{"compound": "AlFeB2O6", "space_group": "R-3, rhombohedral", "method": "PET-OMat-S (machine-learned potential)", "remark": "not the ground state; without LO-TO splitting", "highest optical phonon frequency at Γ [cm-1]": 1203}
{"compound": "CaBi2HfO6", "space_group": "R3, rhombohedral", "system": "-2.4% biaxial strain parallel to (0001)", "method": "G0W0+BSE", "lowest direct exciton binding energy [eV]": 0.388, "first bright exciton energy E_X [eV]": 4.118, "n_BSE(589 nm)": 2.465}
{"compound": "Al2Tl2SSe3", "space_group": "P3m1, trigonal", "method": "PET-OMat-S (machine-learned potential)", "V/N [Å^3/atom]": 23.6}
{"compound": "CsRbCdBe2O4", "space_group": "Cm", "method": "MACE-MPA-0+D3(BJ) (machine-learned potential)", "bulk modulus B [GPa]": 58}
{"compound": "Nb8Sn", "space_group": "Fmmm, orthorhombic", "method": "SevenNet-l3i5 (machine-learned potential)", "formation enthalpy [eV atom⁻¹]": 0.00}
{"compound": "Ta2ZnGa3", "space_group": "R-3m", "method": "vdW-DF2", "electronic density of states near the Fermi level (within about 0.2 eV) [states/eV per atom]": 0.292}
{"compound": "Tl2SnMg2Te4", "space_group": "C2/m, monoclinic", "method": "optB88-vdW", "harmonic mean of the directional hole effective masses [m₀]": 0.308}
{"compound": "HgYAuGa", "space_group": "F-43m, cubic", "system": "lattice fixed to that of MgYAuGa", "method": "GGA-PBEsol", "remark": "without LO-TO splitting", "highest optical phonon frequency at Γ [cm-1]": 166}
{"compound": "Fe3Ir4Ga", "space_group": "P4/mmm, tetragonal", "method": "SevenNet-0 (machine-learned potential)", "remark": "doubtful: it relaxed to a cell whose proportions differ from the given one's by over 8%", "formation enthalpy [eV atom⁻¹]": -0.14}
{"compound": "Zr2InN", "space_group": "R-3m, rhombohedral", "method": "PET-OMAD-S (machine-learned potential)", "bulk modulus B [GPa]": 127}
{"compound": "YSc2InN4", "space_group": "Pmmm, orthorhombic", "method": "mBJ", "remark": "doubtful", "harmonic mean of the directional hole effective masses [m₀]": 0.642}
{"compound": "NaTe", "space_group": "C2/m, monoclinic", "method": "GGA-PBEsol", "softest optical mode frequency at q = 0 (negative if unstable) [cm-1]": -38.11}
{"compound": "AgZnPO4", "space_group": "I-4, tetragonal", "system": "-1.6% biaxial strain parallel to (001)", "method": "r2SCAN+D3(BJ)", "static dielectric constant ε_0": 6.6}
{"compound": "CsAlSbH", "space_group": "R3m, rhombohedral", "system": "lattice fixed to that of RbAlSbH", "method": "PBEsol+SOC", "calculated band gap [eV]": 1.57}
{"compound": "MnCuZn6", "space_group": "P4/mmm, tetragonal", "system": "+1% biaxial strain parallel to (001)", "method": "HSE", "softest optical mode frequency at q = 0 (negative if unstable) [cm-1]": 62.59}
{"compound": "LiScAuAl", "space_group": "F-43m, cubic", "method": "MACE-MPA-0 (machine-learned potential)", "softest optical mode frequency at q = 0 (negative if unstable) [cm-1]": 150.9}
{"compound": "InAg2Sb", "space_group": "R-3m, rhombohedral", "method": "GGA-PBEsol", "electronic density of states near the Fermi level (within about 0.2 eV) [states/eV per atom]": 0.355, "mean Fermi velocity ⟨v_F⟩ [10⁵ m/s]": 8.290, "elastic tensor component C11 [GPa]": 103.5, "elastic tensor component C12 [GPa]": 70.97, "elastic tensor component C13 [GPa]": 66.29, "elastic tensor component C33 [GPa]": 66.57}
{"compound": "CsRb2NbSe3Te", "space_group": "Cm, monoclinic", "method": "HISS", "calculated band gap [eV]": 2.93}
{"compound": "Mo2Ru2CoIrSi6", "space_group": "Fmm2, orthorhombic", "system": "applied [010]–[001] shear of +1.2%", "method": "r²SCAN", "remark": "without LO-TO splitting", "highest optical phonon frequency at Γ [cm-1]": 382}
{"compound": "LaP2O4I", "space_group": "P4/mmm, tetragonal", "method": "DFT-LDA", "formation enthalpy [eV atom⁻¹]": -1.84}
{"compound": "MgCN2", "space_group": "Pnma, orthorhombic", "method": "HSE06+BSE", "lowest direct exciton binding energy [eV]": 1.282, "first bright exciton energy E_X [eV]": 4.919, "n_BSE(589 nm)": 1.952}
{"compound": "Ca3MgSc2Ag6", "space_group": "I4mm, tetragonal", "method": "r²SCAN", "calculated band gap [eV]": 0.00}
{"compound": "Ag2SnSTe2", "space_group": "Cmc2_1, orthorhombic", "method": "GGA-PBEsol", "Hill shear modulus [GPa]": 12.97, "Young's modulus E in the Hill approximation [GPa]": 35.72, "isotropic Poisson ratio (VRH)": 0.377, "longitudinal sound velocity v_l (polycrystalline) [km/s]": 3.328, "speed of sound (shear waves, polycrystal) [km/s]": 1.480, "elastic-constant Debye temperature T_D [K]": 161.8}
{"compound": "2H-WS2", "system": "[1-100] axis strained uniaxially by +1%", "method": "r2SCAN+D3(BJ)", "ΔE vs. the undeformed cell [meV per atom]": 1.300, "stress along the uniaxial loading direction (positive for tension) [GPa]": 2.364}